At the DFT (PBEsol) level, CoPtCu4Al (Pm) shows a N(E) within ~0.4 eV of EF of 0.607 states/eV per atom, a spin polarization P close to the Fermi level of -36.30 %, a largest local spin magnetic moment μ_spin of 1.665 μ_B and an alloy formation enthalpy from the R3m parent compounds Pt₂Cu₄Al and Co₂Cu₄Al of -4.329 meV per atom.
At the r²SCAN+rVV10 level, orthorhombic Mg₂YNi (Cmcm) (remark: doubtful: it includes the strain energy of another functional's geometry) shows a ΔEf of -0.2 eV atom⁻¹.